Simulation summary

With DFT (r2SCAN), we obtain for Hf3ZrC2N2 (C2/m, #12) a separation of the closest pair of atoms of 2.261 Å. With DFT (r2SCAN), we obtain for Sc4FeBi (C2/c, #15) a separation of the closest pair of atoms of 2.561 Å. Calculations on IrNi5 (Cm) with DFT-PBEsol yield a separation of the closest pair of atoms of 2.442 Å. With DFT (r2SCAN), we obtain for Ba2AgCu (P21/m, #11) a separation of the closest pair of atoms of 2.750 Å. Calculations on Mg2Cd2ZnS5 (Cm, #8) with hybrid DFT (HSE06) yield a separation of the closest pair of atoms of 2.356 Å. With DFT (r2SCAN), we obtain for Nb4Ru5Co (C2/m, #12) a separation of the closest pair of atoms of 2.580 Å. Calculations on Pd2Au2Ag3 (C2/m, #12) with DFT (r2SCAN) yield a separation of the closest pair of atoms of 2.804 Å. With hybrid DFT (HSE06), we obtain for LiCdInSe3 (Cm, #8) a separation of the closest pair of atoms of 2.509 Å. With hybrid DFT (HSE06), we obtain for MgZn4Se4Te (Cm) a separation of the closest pair of atoms of 2.461 Å. Calculations on Mg2HgSe3 (Cc, #9) with hybrid DFT (HSE06) yield a separation of the closest pair of atoms of 2.575 Å. Calculations on SrLaGa2 (P21/m, #11) with DFT (r2SCAN) yield a separation of the closest pair of atoms of 2.665 Å. Calculations on Au7Ag5 (C2/m, #12) with DFT (r2SCAN) yield a separation of the closest pair of atoms of 2.889 Å. Calculations on iron chromium sulfide (C2/m, #12) with DFT-PBEsol yield a separation of the closest pair of atoms of 2.219 Å. Calculations on PdIn (C2/m, #12) with DFT (r2SCAN) yield a separation of the closest pair of atoms of 2.681 Å. Calculations on W2Mo9 (C2/m, #12) with DFT (r2SCAN) yield a separation of the closest pair of atoms of 2.732 Å. With DFT (r2SCAN), we obtain for HgPb2Br4 (C2/m, #12) a separation of the closest pair of atoms of 2.942 Å.